DFT results

compound	space group	case	theory	remark	result
t-HfO<sub>2</sub>	-	Nb substituting for Hf, 1-in-8 replacement	r2SCAN meta-GGA	-	net μ<sub>spin</sub> per cell 0.999 μB; largest local spin magnetic moment μ<sub>spin</sub> 0.771 μB
HfZrS<sub>4</sub> (hafnium zirconium sulfide)	P-3m1	neutral missing S atom (next to 3 Hf), 24-atom simulation cell	PBE+D3(BJ)	doubtful: the moment doesn't fit the electron count, so bands are partly filled on this k-mesh	net μ<sub>spin</sub> per cell 1.431 μB; largest local spin magnetic moment μ<sub>spin</sub> 0.208 μB
MgCdSn<sub>2</sub>O<sub>6</sub> (magnesium cadmium tin oxide)	R3	Ag substituting for Mg, 1-in-4 replacement	mBJ	-	net μ<sub>spin</sub> per cell 1 μB; largest local spin magnetic moment μ<sub>spin</sub> 0.498 μB
rock-salt RbCl	Fm-3m	neutral Rb interstitial, 32-atom cell	AM05	doubtful: the moment doesn't fit the electron count, so bands are partly filled on this k-mesh	net μ<sub>spin</sub> per cell 0.750 μB; largest local spin magnetic moment μ<sub>spin</sub> 0.075 μB
YSc<sub>2</sub>Al<sub>2</sub>N<sub>5</sub> (yttrium scandium aluminum nitride)	C2/m	neutral missing Sc atom, 30-atom simulation cell	GGA-PBE	doubtful	net μ<sub>spin</sub> per cell 1.013 μB
Li<sub>2</sub>ClBr	P4/mmm	neutral H in an interstitial position, 32-atom simulation cell	GGA-PBE	-	net μ<sub>spin</sub> per cell 1 μB; largest local spin magnetic moment μ<sub>spin</sub> 0.218 μB
beta-CaSiO<sub>3</sub>	P-1	In substituting for Si (site 2 of 3), 1-in-6 replacement	GGA-PBEsol	-	net μ<sub>spin</sub> per cell 1 μB; largest local spin magnetic moment μ<sub>spin</sub> 0.133 μB
PbMg2S3O12	P63/m	neutral H interstitial, 36-atom cell	SCAN	-	net μ<sub>spin</sub> per cell 1 μB; largest local spin magnetic moment μ<sub>spin</sub> 0.377 μB
Mg4AsBr3Cl2	P31m	S substituting for Br, 1 in 9	GGA-PBEsol	-	net μ<sub>spin</sub> per cell 0.998 μB; largest local spin magnetic moment μ<sub>spin</sub> 0.269 μB
PbB<sub>2</sub>SnO<sub>6</sub>	R-3	neutral missing B atom, 40-atom simulation cell	GGA-PBE	-	net μ<sub>spin</sub> per cell 1 μB; largest local spin magnetic moment μ<sub>spin</sub> 0.198 μB
LiHS	Pmc2<sub>1</sub>	Br substituting for S (site 1 of 2), 1-in-8 replacement	r²SCAN+D4	-	net μ<sub>spin</sub> per cell 1 μB; largest local spin magnetic moment μ<sub>spin</sub> 0.345 μB
A-La<sub>2</sub>O<sub>3</sub>	-	N substituting for O (6-fold site), 1-in-18 doping, with +1.5% equibiaxial strain parallel to (0001)	GGA-PBE	-	net μ<sub>spin</sub> per cell 1 μB; largest local spin magnetic moment μ<sub>spin</sub> 0.756 μB
BaSnF4	P4/nmm	In substituting for Sn, 1 in 4	vdW-DF-C09	-	net μ<sub>spin</sub> per cell 1 μB; largest local spin magnetic moment μ<sub>spin</sub> 0.549 μB
Mg<sub>3</sub>MnO<sub>4</sub> (magnesium manganese oxide)	C2/m	neutral missing O atom (next to 5 Mg and 1 Mn), 32-atom simulation cell	GGA-PBE	-	net μ<sub>spin</sub> per cell 0.000 μB; largest local spin magnetic moment μ<sub>spin</sub> 4.369 μB
Zn<sub>4</sub>SeTe<sub>3</sub>	P-4m2	neutral missing Zn atom (next to 4 Te), 32-atom simulation cell	r²SCAN+D4	doubtful: the moment doesn't fit the electron count, so bands are partly filled on this k-mesh	net μ<sub>spin</sub> per cell 0.584 μB; largest local spin magnetic moment μ<sub>spin</sub> 0.044 μB
HfZrO<sub>4</sub> (hafnium zirconium oxide)	Pc	F substituting for O (site 4 of 4), with 12.5% fluorine	PBE0	doubtful	net μ<sub>spin</sub> per cell 1 μB; largest local spin magnetic moment μ<sub>spin</sub> 0.291 μB
HfZrTi<sub>2</sub>O<sub>8</sub> (hafnium zirconium titanium oxide)	P2	neutral H in an interstitial position, 36-atom simulation cell	r2SCAN meta-GGA	doubtful	net μ<sub>spin</sub> per cell 0.477 μB; largest local spin magnetic moment μ<sub>spin</sub> 0.091 μB
SnGe<sub>3</sub>Si<sub>2</sub>N<sub>8</sub>	Pm	neutral missing N atom (site 2 of 8), 28-atom simulation cell	GGA-PBEsol	doubtful	net μ<sub>spin</sub> per cell 0.373 μB; largest local spin magnetic moment μ<sub>spin</sub> 0.029 μB
TiSiC<sub>2</sub>	P3m1	vanadium substituting for Si (site 2 of 2), doped with 25% vanadium, biaxially strained by +2% in the ordered crystal's own (0001) plane	GGA-PBEsol	doubtful: the moment doesn't fit the electron count, so bands are partly filled on this k-mesh	net μ<sub>spin</sub> per cell 0.737 μB; largest local spin magnetic moment μ<sub>spin</sub> 0.419 μB
Ge<sub>3</sub>Si<sub>3</sub>N<sub>8</sub>	P-6	C substituting for N (next to 1 Ge and 2 Si), with 12.5% carbon	RPBE+D3	-	net μ<sub>spin</sub> per cell 1 μB; largest local spin magnetic moment μ<sub>spin</sub> 0.234 μB
vacancy-ordered double perovskite Cs2SnBr6	Fm-3m	Se substituting for Br, 16.7% Se	PBE+D3(BJ)	-	net μ<sub>spin</sub> per cell 1 μB; largest local spin magnetic moment μ<sub>spin</sub> 0.847 μB
BaSrF<sub>2</sub>ClI	Pm	Te substituting for Cl (9-fold site), with 12.5% tellurium	r²SCAN+rVV10	-	net μ<sub>spin</sub> per cell 1 μB; largest local spin magnetic moment μ<sub>spin</sub> 0.555 μB
SrMgSe<sub>2</sub> (strontium magnesium selenide)	R-3m	Br substituting for Se, -1.5% (0001) biaxial strain ({111} of the parent cubic lattice), 25% Br-doped	GGA-PBEsol	doubtful: the moment doesn't fit the electron count, so bands are partly filled on this k-mesh	net μ<sub>spin</sub> per cell 0.714 μB; largest local spin magnetic moment μ<sub>spin</sub> 0.079 μB
L12 MnNi<sub>3</sub>	Pm-3m	Co substituting for Mn, 1-in-8 replacement	GGA-PBE	-	net μ<sub>spin</sub> per cell 40.45 μB; largest local spin magnetic moment μ<sub>spin</sub> 3.292 μB
TiBrCl	P4/nmm	neutral Cl vacancy, 24-atom cell	GGA-PBEsol	-	net μ<sub>spin</sub> per cell 17 μB; largest local spin magnetic moment μ<sub>spin</sub> 1.925 μB
α-cristobalite SiO<sub>2</sub>	P4<sub>3</sub>2<sub>1</sub>2	B substituting for Si, with 25% boron	GGA-PBEsol	-	net μ<sub>spin</sub> per cell 1 μB; largest local spin magnetic moment μ<sub>spin</sub> 0.147 μB
GeSi<sub>5</sub>N<sub>8</sub>	I-4	neutral missing N atom (next to 1 Ge and 2 Si), 28-atom simulation cell	RPBE	-	net μ<sub>spin</sub> per cell 0.999 μB; largest local spin magnetic moment μ<sub>spin</sub> 0.160 μB
Li<sub>3</sub>GaAl<sub>2</sub>O<sub>6</sub> (lithium gallium aluminum oxide)	C2/m	neutral antisite Li on the Al sublattice, 36-atom simulation cell	r2SCAN meta-GGA	-	net μ<sub>spin</sub> per cell 2 μB; largest local spin magnetic moment μ<sub>spin</sub> 0.263 μB
Ga<sub>5</sub>P<sub>2</sub>As<sub>3</sub>	R3m	Si substituting for As (site 2 of 3), 1-in-12 replacement	GGA-PBE	doubtful: the moment doesn't fit the electron count, so bands are partly filled on this k-mesh	net μ<sub>spin</sub> per cell 0.526 μB; largest local spin magnetic moment μ<sub>spin</sub> 0.050 μB
RbNaH<sub>2</sub>O<sub>2</sub>	Pm	F substituting for O (5-fold site), doped with 12.5% fluorine, biaxially strained by +1% in the ordered crystal's own (001) plane	GGA-PBEsol	doubtful	net μ<sub>spin</sub> per cell 0.002 μB; largest local spin magnetic moment μ<sub>spin</sub> 0.000 μB
YSc<sub>2</sub>InN<sub>4</sub> (yttrium scandium indium nitride)	I-4m2	neutral missing In atom, 32-atom simulation cell	GGA-PBEsol	doubtful	net μ<sub>spin</sub> per cell 0.192 μB; largest local spin magnetic moment μ<sub>spin</sub> 0.027 μB
In<sub>2</sub>GaAlSb<sub>4</sub> (indium gallium aluminum antimonide)	P1	neutral missing Al atom, 32-atom simulation cell	r2SCAN meta-GGA	doubtful: the moment doesn't fit the electron count, so bands are partly filled on this k-mesh	net μ<sub>spin</sub> per cell 0.831 μB; largest local spin magnetic moment μ<sub>spin</sub> 0.153 μB